magnesium sulfate(312) surface (I41/amd, #141) | DFT-r2SCAN | γ_surf: 0.46 J/m2
LiAg3Ta4O12 (Pm, #6), neutral O vacancy | DFT-r2SCAN | change in net magnetic moment per vacancy: 0.00 μ_B
Ca3Pd15Ag2(100) surface (Cmmm, #65) | DFT-r2SCAN | γ_surf: 1.32 J/m2
Y3BiO6 (R-3, #148) | DFT-HSE06 | computed E_g (direct): 3.86 eV